First-principles data

TiVO4 in Pmma
functional: BEEF-vdW
magnetization M: 0.17 μB per atom

Hf2CoNi6 in C2/m
functional: optPBE-vdW
magnetization M: 0.06 μB per atom

Co3Ni2 in No. 166, (10-11) surface, 6.3 Å thick film
functional: DFT-LDA
magnetization M: 1.28 μB per atom

Mn3IrSi in No. 198
functional: GAM
magnetization M: 1.93 μB per atom

Ti2Cr2CN3 in No. 166, (11-20) surface, 5.9 Å thick film
functional: GGA-PBEsol
remark: doubtful
magnetization M: 0.00 μB per atom

Fe5Ni6Ge, (001)-oriented slab, around 10 Å in thickness, indices relative to the ordered structure's axes
functional: GGA-PBEsol
magnetization M: 1.36 μB per atom

ScVO3 in No. 148, (11-20) surface, 10.3 Å thick film
functional: AM05
magnetization M: 0.40 μB per atom

Ni3Cu in No. 12, (010) surface, 7.4 Å thick film
functional: r2SCAN meta-GGA
magnetization M: 0.49 μB per atom

MnPdS2 in No. 166
functional: vdW-DF2
magnetization M: 0.71 μB per atom

Fe2Ru3Co4Ni in No. 6
functional: GGA-PBEsol
magnetization M: 0.99 μB per atom

ScFeSi, (100) film, about 10 Å thick (on the ordered crystal's own axes)
functional: GGA-PBEsol
magnetization M: 0.17 μB per atom

BaGdS2 in No. 12
functional: GGA-PBEsol
magnetization M: 1.72 μB per atom

RuRh4Pt4, (100) film, about 8 Å thick (on the ordered crystal's own axes), with Co for the outermost Pt
functional: GGA-PBEsol
magnetization M: 0.23 μB per atom

L12 Pd3Fe
functional: GGA-PBEsol
magnetization M: 1.08 μB per atom
experimental value: saturation moment per atom 1.1 μB (Cu3Au type, polycrystal, atomically ordered, extrapolated to 0 K, magnetisation)

Hf2VS2Se4 in No. 8
functional: r2SCAN+D3(BJ)
magnetization M: 0.13 μB per atom

YbGdCu4 in No. 119
functional: PBEsol+SOC
remark: 4f moments left out
magnetization M: 1.19 μB per atom

La3FeAl3Si2 in No. 189, (10-10) surface, 6.1 Å thick film
functional: HSE06 hybrid DFT
magnetization M: 0.29 μB per atom

LiAg3Ru2O6 in No. 12
functional: HSE06 hybrid DFT
magnetization M: 0.33 μB per atom

BaFeTeO6 in No. 149, (11-20) surface, 7.6 Å thick film
functional: r2SCAN meta-GGA
remark: doubtful
magnetization M: 0.44 μB per atom

Ni3Fe in P63/mmc, (0001) surface, 8.0 Å film
functional: GGA-PBEsol
magnetization M: 1.15 μB per atom

Ta6MnFeIr8 in No. 71
functional: GGA-PBEsol
magnetization M: 0.11 μB per atom

Ca2MnBiO6 in C2/m, (010) surface, 11.1 Å film
functional: GGA-PBEsol
remark: not the ground state
magnetization M: 0.20 μB per atom

VAl12 in No. 204, (001) surface, 3.8 Å thick film
functional: r2SCAN+rVV10
magnetization M: 0.29 μB per atom

GdLa2O3 in No. 164
functional: r2SCAN meta-GGA
magnetization M: 1.12 μB per atom